DFT results

Task: estimate the r²SCAN+rVV10 result for YSc2Te4 (Cmcm).
Answer: magnetic moment 0.0 μB/atom

Q: What does r2SCAN give for Mg4PdCu (I422)?
A: The atomic volume is 18 A^3/atom.

Task: estimate the r²SCAN with spin–orbit coupling result for AgPdO2 (P2/m).
Answer: r²SCAN energy gap with spin-orbit interaction 0.26 eV

Task: estimate the r2SCAN result for ScHf2P2 (P4/mbm).
Answer: dNN(Hf–P) 2.67 Å and dNN(Sc–P) 2.71 Å

Q: What does r²SCAN+rVV10 give for ZnAuTe2 (I-42d)?
A: The ε2^inter(3 eV) is 3.9 and the ε2^inter(5 eV) is 8.9.

Q: What does r²SCAN with spin–orbit coupling give for BiScS3 (P21/m)?
A: The r²SCAN energy gap with spin-orbit interaction is 1.06 eV.

Q: What does r²SCAN+rVV10 shifted to the HSE06 gap give for HfS3 (P21/m)?
A: The n∞ is 2.70, the high-frequency dielectric constant is 7.27, the n at 589 nm is 2.92, the double refraction at long wavelengths is 0.285, the optical birefringence at 589 nm is 0.348 and the E_onset (direct absorption, α = 1/μm) is 2.38 eV.

Q: What does r²SCAN+rVV10 give for Ba5SiO4Br6 (C2/c)?
A: The C11 is 50.8 GPa, the C12 is 20.6 GPa, the C13 is 24.1 GPa, the C22 is 60.5 GPa, the C23 is 33.1 GPa and the C33 is 76.0 GPa.

Q: What does r²SCAN+rVV10 give for C18H30Cl2O2P2PtS2 (P-1)?
A: The phosphorus electric field gradient (Vzz) is 9.22 ×10²¹ V/m², the EFG asymmetry parameter η at the P site is 0.88, the oxygen electric field gradient (Vzz) is 12.4 ×10²¹ V/m², the EFG asymmetry parameter η at the O site is 0.93, the O NQCC (absolute value) is 7.68 MHz and the highest nuclear quadrupole resonance frequency of oxygen is 2.05 MHz.

Task: estimate the r2SCAN result for LaO2 (P-1).
Answer: magnetic moment 0.1 μB/atom

Task: estimate the r2SCAN result for Mg4PdZn3 (P4/mmm).
Answer: K0 66 GPa

Q: What does r2SCAN give for La2WO6 (Pmn21)?
A: The energy separation between the two highest valence bands is 0.00 eV.

Task: estimate the r2SCAN result for Hf2MnPt (P4/mmm).
Answer: saturation magnetisation μ_0M_s 0.34 T and spin polarization at the Fermi level -14 %

Task: estimate the r2SCAN result for La4Mg3Sn (R-3m).
Answer: unscreened Drude plasma frequency ħω_p 2.25 eV, unscreened plasma energy (minimum over polarisation directions) 2.00 eV, energy of the lowest plasmon mode 11.02 eV, plasmonic quality factor −ε1/ε2 at 633 nm 0.16, solar absorptance of an opaque sample 42 % and visible light transmission (VLT) through a 10 nm film 24 %

Q: What does r2SCAN give for CeIr2B2C (I4/mmm)?
A: The mean Bader atomic volume of cerium is 17.6 Å3, the mean Bader atomic volume of iridium is 17.5 Å3, the mean Bader atomic volume of boron is 4.9 Å3 and the mean Bader atomic volume of carbon is 13.9 Å3.

Task: estimate the r2SCAN result for Ti2CuZn8 (C2/m).
Answer: Ti 3d PDOS at EF (states/eV/Ti atom) 1.00, Cu 3d PDOS at EF (states/eV/Cu atom) 0.053 and Zn 3d PDOS at EF (states/eV/Zn atom) 0.008